* am-HfO₂ with a surface OH concentration of 6.7 per nm², C atom (in C12H29N3Ta; bonded to 3 H and C; one of 7 alike) of the adsorbed product of the step O-H* + Ta(NtBu)(NEt2)3 → O-Ta(NtBu)(NEt2)2* + HNEt2, surface coverage 0.84 nm⁻²: HSE06 ΔSCF on r2SCAN+rVV10 geometries (remark: its lab check passed, but had no case like this; one small patch, and a learned potential made the glass; the product may have lower forms) C 1s binding energy (referenced to the vacuum level of the adsorbate-free surface, calibrated to one measured line) 289.05 eV
* (1̄11)-oriented monoclinic ZrO₂ after surface hydroxylation (4.5 × 10¹⁴ OH/cm² in bridging sites), C atom (bonded to H, 2 C and Hf; C-C 1.41 to 1.42 Å, C-Hf 2.53 Å; one of 5 alike) of intact adsorbed HfCp2Cl2, surface coverage 0.75 nm⁻²: PBEsol ΔSCF on r2SCAN+rVV10 geometries (remark: its lab check passed, but had no case like this; partly dissociated, with a bond stretched by over 18%; at best metastable, as a reacted form is lower; a bond of the surface opens) C 1s binding energy (referenced to the vacuum level of the adsorbate-free surface, calibrated to one measured line) 289.28 eV
* Ru(0001), with a quarter layer of O in hcp hollows (2×2), C atom (bonded to O and Cr; one of 3 alike) of intact adsorbed Cr(CO)6, coverage 0.99 per nm²: r2SCAN ΔSCF on r2SCAN+rVV10 geometries (remark: its lab check passed, but had no case like this; at best metastable, as a reacted form is lower) C 1s core-level binding energy relative to E_F (calibrated against one experimental peak) 286.24 eV
* OH-terminated α-Al₂O₃(0001) with terminal and bridging OH densities of 5.1 and 5.1 nm⁻², respectively, C atom (bonded to H and 2 C) of intact adsorbed acetylacetone (enol), surface coverage 0.73 nm⁻²: HSE06 ΔSCF on r2SCAN+rVV10 geometries (remark: a bond of the surface opens) C 1s binding energy (referenced to the vacuum level of the adsorbate-free surface, calibrated to one measured line) 290.98 eV
* bare TiN(100), C atom (in C2H5; bonded to 3 H and C) of the adsorbed product of the step AlEt3 → AlEt2* + Et*, coverage 0.86 per nm²: RPBE ΔSCF on r2SCAN+rVV10 geometries (remark: its lab check passed, but had no case like this; the product may have lower forms) C 1s core-level binding energy relative to E_F (calibrated against one experimental peak) 285.00 eV
* clean (0001) surface of cobalt, C atom (bonded to 2 H, C and I) of intact adsorbed EtI, surface coverage 1.19 nm⁻²: RPBE ΔSCF on r2SCAN+rVV10 geometries (remark: its lab check passed, but had no case like this; at best metastable, as a reacted form is lower) C 1s core-level binding energy relative to E_F (calibrated against one experimental peak) 284.10 eV
* θ-TaN(0001), with a full layer of NH in the places of the next N, C atom (in C3H9Si; bonded to 3 H and Si; one of 3 alike) of the adsorbed product of the step N-H* + SiMe3(NMe2) → N-SiMe3* + HNMe2, surface coverage 1.12 nm⁻²: r2SCAN ΔSCF on r2SCAN+rVV10 geometries (remark: its lab check passed, but had no case like this; an idealized termination; the program warned about the relaxation's electronic state; the slab is probably too thin, so it may be 0.4 eV off; the product may have lower forms; the hole is probably overscreened in this small cell) C 1s core-level binding energy relative to E_F (calibrated against one experimental peak) 284.49 eV
* (101) face of alpha-cristobalite SiO₂ carrying 4.9 hydroxyls per square nanometre as single silanols, C atom (in C5H14OSbSeSi; bonded to 3 H and Si; one of 3 alike) of the adsorbed product of the step O-Sb(OEt)2* + Se(SiMe3)2 → O-Sb(OEt)(Se(SiMe3))* + SiMe3(OEt) (earlier: Sb(OEt)3 binds at O-H and loses OEt as EtOH), surface coverage 0.61 nm⁻²: r2SCAN ΔSCF on r2SCAN+rVV10 geometries (remark: its lab check passed, but had no case like this; the product may have lower forms; less sure, as electrons probably drifted into a level that the hole pulls down) C 1s binding energy (referenced to the vacuum level of the adsorbate-free surface, calibrated to one measured line) 289.79 eV
* bare W(110), C atom (bonded to 3 H and Al, and to W of the surface) of intact adsorbed AlMe2(OiPr), coverage 0.88 per nm²: RPBE ΔSCF on r2SCAN+rVV10 geometries (remark: its lab check passed, but had no case like this; at best metastable, as a reacted form is lower) C 1s core-level binding energy relative to E_F (calibrated against one experimental peak) 283.48 eV
* fluorinated bixbyite In2O3(111), with 3.4 bridging F per nm², C atom (in C5HF6O2; bonded to H and 2 C) of reacted hexafluoroacetylacetone (enol) (split into C5HF6O2 (on In) and H (on O)), coverage 0.56 per nm²: PBEsol ΔSCF on r2SCAN+rVV10 geometries (remark: its lab check passed, but had no case like this; other products may be lower) C 1s binding energy (referenced to the vacuum level of the adsorbate-free surface, calibrated to one measured line) 290.42 eV
* Ir(111)-(2×2) with 0.25 ML of O in fcc sites, C atom (bonded to 2 H, N and C; C-N 1.39 Å, C-C 1.51 Å) of intact adsorbed SiH3(NEt2), surface coverage 0.98 nm⁻²: RPBE ΔSCF on r2SCAN+rVV10 geometries (remark: its lab check passed, but had no case like this; at best metastable, as a reacted form is lower) C 1s core-level binding energy relative to E_F (calibrated against one experimental peak) 284.84 eV
* p(2×1)-O/Mo(110) (0.5 ML, threefold hollow), C atom (in C4H9O; bonded to 3 H and C; one of 3 alike) of reacted Hf(OtBu)4 (split into C12H27HfO3 (on O) and C4H9O (on Mo)), surface coverage 0.55 nm⁻²: RPBE ΔSCF on r2SCAN+rVV10 geometries (remark: its lab check passed, but had no case like this; other products may be lower) C 1s core-level binding energy relative to E_F (calibrated against one experimental peak) 284.34 eV
* clean (0001) surface of titanium, C atom (in C2H5S; bonded to 3 H and C) of reacted EtSH (split into C2H5S (on Ti) and H (on Ti)), surface coverage 0.84 nm⁻²: RPBE ΔSCF on r2SCAN+rVV10 geometries (remark: its lab check passed, but had no case like this; other products may be lower) C 1s core-level binding energy relative to E_F (calibrated against one experimental peak) 285.31 eV
* Si(100)-(2×1), with one H on each dimer atom, C atom (in C7H9Mn; bonded to 3 C and Mn) of the adsorbed product of the step Si-H* + Mn(EtCp)2 → Si-Mn(EtCp)* + EtCpH, coverage 0.85 per nm²: r2SCAN ΔSCF on r2SCAN+rVV10 geometries (remark: its lab check passed, but had no case like this; the product may have lower forms) C 1s binding energy (referenced to the vacuum level of the adsorbate-free surface, calibrated to one measured line) 289.58 eV
* hydroxylated anatase TiO2(001), with 4.7 terminal OH per nm², C atom (in C6H18N3Zr; bonded to 3 H and N; one of 6 alike) of the adsorbed product of the step O-H* + Zr(NMe2)4 → O-Zr(NMe2)3* + HNMe2, coverage 0.78 per nm²: r2SCAN ΔSCF on r2SCAN+rVV10 geometries (remark: its lab check passed, but had no case like this; the real surface's full reconstruction is left out; the product may have lower forms) C 1s binding energy (referenced to the vacuum level of the adsorbate-free surface, calibrated to one measured line) 290.76 eV
* bare Ge(100) p(2×2) surface with tilted dimers, C atom (bonded to 3 H and C; one of 2 alike) of intact adsorbed Ru(EtCp)2, surface coverage 0.78 nm⁻²: r2SCAN ΔSCF on r2SCAN+rVV10 geometries (remark: its lab check passed, but had no case like this; partly dissociated, with a bond stretched by over 18%) C 1s binding energy (referenced to the vacuum level of the adsorbate-free surface, calibrated to one measured line) 289.99 eV
* bare zinc-blende ZnS(110), C atom (bonded to O and 2 C; one of 2 alike) of intact adsorbed acetylacetone (enol), surface coverage 0.82 nm⁻²: PBEsol ΔSCF on r2SCAN+rVV10 geometries (remark: its lab check passed, but had no case like this; less sure, as electrons probably drifted into a level that the hole pulls down) C 1s binding energy (referenced to the vacuum level of the adsorbate-free surface, calibrated to one measured line) 292.76 eV
* clean (101̄0) surface of AlN, C atom (in C4H10Ga; bonded to 3 H and C; one of 2 alike) of reacted GaEt3 (split into C4H10Ga (on Al and N) and C2H5 (on Al)), surface coverage 1.08 nm⁻²: PBEsol ΔSCF on r2SCAN+rVV10 geometries (remark: its lab check passed, but had no case like this; other products may be lower) C 1s binding energy (referenced to the vacuum level of the adsorbate-free surface, calibrated to one measured line) 290.34 eV
* clean (111) surface of copper, C atom (bonded to 3 H and C; one of 6 alike) of intact adsorbed 2,2,6,6-tetramethyl-3,5-heptanedione (enol), surface coverage 0.67 nm⁻²: RPBE ΔSCF on r2SCAN+rVV10 geometries (remark: its lab check passed, but had no case like this) C 1s core-level binding energy relative to E_F (calibrated against one experimental peak) 284.73 eV
* clean (110) surface of GaAs, C atom (bonded to H, O and 2 C) of intact adsorbed iPrOH, surface coverage 0.74 nm⁻²: PBEsol ΔSCF on r2SCAN+rVV10 geometries (remark: its lab check passed, but had no case like this) C 1s binding energy (referenced to the vacuum level of the adsorbate-free surface, calibrated to one measured line) 291.94 eV
* bare 4H-polytype SiC(112̄0), C atom (bonded to O and 2 C, and to C of the surface; one of 2 alike) of intact adsorbed acetylacetone (enol), surface coverage 0.93 nm⁻²: PBEsol ΔSCF on r2SCAN+rVV10 geometries (remark: at best metastable, as a reacted form is lower) C 1s binding energy (referenced to the vacuum level of the adsorbate-free surface, calibrated to one measured line) 291.93 eV, C 1s binding energy shift relative to the substrate peak 3.83 eV
* am-Ta₂O₅ with a surface OH concentration of 4.7 per nm², C atom (in C8H20N2OTa; bonded to 2 H, N and C; C-N 1.47 Å, C-C 1.52 Å) of the adsorbed product of the step O-Ta(NtBu)(NEt2)2* + H2O → O-Ta(NtBu)(NEt2)(OH)* + HNEt2 (earlier: Ta(NtBu)(NEt2)3 binds at O-H and loses NEt2 as HNEt2), surface coverage 0.79 nm⁻²: r2SCAN ΔSCF on r2SCAN+rVV10 geometries (remark: its lab check passed, but had no case like this; one small patch, and a learned potential made the glass; the surface is metastable, as it has a lower form; the product may have lower forms) C 1s binding energy (referenced to the vacuum level of the adsorbate-free surface, calibrated to one measured line) 290.78 eV
* bare (0001)-oriented β-Si₃N₄ surface, C atom (bonded to H, 2 C and Hf) of intact adsorbed HfCp(NMe2)3, surface coverage 0.67 nm⁻²: r2SCAN ΔSCF on r2SCAN+rVV10 geometries (remark: its lab check passed, but had no case like this; the surface is metastable, as it has a lower form; partly dissociated, with a bond stretched by over 18%; at best metastable, as a reacted form is lower; less sure, as electrons probably drifted into a level that the hole pulls down) C 1s binding energy (referenced to the vacuum level of the adsorbate-free surface, calibrated to one measured line) 289.77 eV
* clean (0001) surface of hexagonal La₂O₃, C atom (bonded to 3 H and C) of intact adsorbed acetic acid, surface coverage 0.83 nm⁻²: HSE06 ΔSCF on r2SCAN+rVV10 geometries (remark: its lab check passed, but had no case like this; at best metastable, as a reacted form is lower; a little less sure, as it converged slowly) C 1s binding energy (referenced to the vacuum level of the adsorbate-free surface, calibrated to one measured line) 289.36 eV